When LiHg2GaTe4 (I-42m) is calculated with PET-OMat-S (machine-learned potential), the VRH shear modulus G is 13.58 GPa, the VRH-averaged elastic modulus E is 35.29 GPa, the stiffness matrix element C11 is 41.17 GPa, the stiffness matrix element C12 is 23.07 GPa, the stiffness matrix element C13 is 24.02 GPa and the stiffness matrix element C33 is 39.20 GPa. We ran SevenNet-l3i5 (machine-learned potential) on L12 TaCo3 and found that its VRH shear modulus G is 74.49 GPa, its VRH-averaged elastic modulus E is 202.8 GPa, its stiffness matrix element C11 is 320.4 GPa, its stiffness matrix element C12 is 205.2 GPa, its stiffness matrix element C44 is 88.48 GPa and its Voigt-Reuss-Hill Poisson ratio ν_VRH is 0.361. We ran PET-OMAD-S (machine-learned potential) on IrCu5Al (R3m, rhombohedral) and found that its VRH shear modulus G is 64.51 GPa, its VRH-averaged elastic modulus E is 171.2 GPa, its stiffness matrix element C11 is 274.2 GPa, its stiffness matrix element C12 is 128.0 GPa, its stiffness matrix element C13 is 101.8 GPa and its stiffness matrix element C33 is 276.1 GPa. We ran SevenNet-l3i5 (machine-learned potential) on NbMoCr2C2 (Pm, monoclinic) and found that its VRH shear modulus G is 83.04 GPa, its VRH-averaged elastic modulus E is 225.1 GPa, its Voigt-Reuss-Hill Poisson ratio ν_VRH is 0.355, its polycrystalline longitudinal elastic wave velocity v_l is 7.050 km/s, its polycrystalline transverse sound velocity is 3.341 km/s and its elastic-constant Debye temperature T_D is 491.8 K.